DFT results

At the r2SCAN+rVV10//rev-vdW-DF2 level, the reaction Si3H8* + Br* → SiH3SiH2SiH2* + HBr* on Si-terminated tetragonal WSi2(112) precovered with 6.4 Br per nm² (1.24 nm² cell) (remark: the same calculation in rev-vdW-DF2 missed its lab check on clean surfaces' barriers; the surface itself rearranges; the layer rearranges into a lower form than its reference; the layer has a lower arrangement that the search missed; the barrier may be too high, as the path starts above the reactants' lowest state; the layer rearranges into a higher form than its reference, and a lower one may exist) shows a reverse reaction barrier with respect to separately adsorbed products of 1.08 eV.
At the rev-vdW-DF2 level, the transfer of one chlorine atom from SiH3Cl* to the surface, leaving SiH3*, on CoSi(100) (Co/Si-terminated, 4.3 preadsorbed PF3/nm²) (slab cell with a surface area of 1.17 nm²) (remark: this method missed its lab check on clean surfaces' barriers) shows a reverse reaction barrier with respect to separately adsorbed products of 0.97 eV, a transition-state energy relative to the gas-phase reactant of -0.35 eV and a transition-state destabilisation relative to the clean surface, both energies referenced to the gas (positive = less stable) of 0.82 eV.
At the r2SCAN+rVV10//rev-vdW-DF2 level, H2 dissociation (H2* → 2 H*) on Ru(10-15) with 2.4 preadsorbed acac ligands per nm² (1.69 nm² cell, acac: acetylacetonate) (remark: the same calculation in rev-vdW-DF2 missed its lab check on clean surfaces' barriers) shows a reverse reaction barrier with respect to separately adsorbed products of 0.64 eV and a transition-state energy relative to the gas-phase reactant of -0.60 eV.